Computed values

RhF₃ (rhodium fluoride) in Fd3̄m, neutral V_{Rh}, simulation box of 32 atoms
functional: PBEsol
total spin moment per cell: 3 Bohr magnetons
maximum atom-resolved spin moment: 0.591 Bohr magnetons